First-principles data

At the DD-RSH-CAM level, lithium at the zinc position in minrecordite (CaZn(CO3)2) (remark: further charges may be stable) shows an E(0/-) - E_VBM of 2.17 eV and an E_CBM - E(0/-) of 6.80 eV.
At the HSE06 level, tin at the indium position in As3 In4 P1 (space group P-43m, No. 215) shows an E(+/0) - E_VBM of 0.65 eV and an E_CBM - E(+/0) of 0.00 eV.
At the DD-RSH-CAM level, O vacancy in CuNbO3 (space group P21/c) (site 4e at 0.25 0.62 0.01) (remark: further charges may be stable) shows an E(2+/0) - E_VBM of 1.83 eV and an E_CBM - E(2+/0) of 0.55 eV.
At the r2SCAN+rVV10 with HSE06 band edges level, interstitial Se in SiSe2 (space group P21/c) (remark: further charges may be stable) shows an E(+/0) - E_VBM of 0.51 eV, an E_CBM - E(+/0) of 2.74 eV, an E(0/2-) - E_VBM of 2.95 eV and an E_CBM - E(0/2-) of 0.29 eV.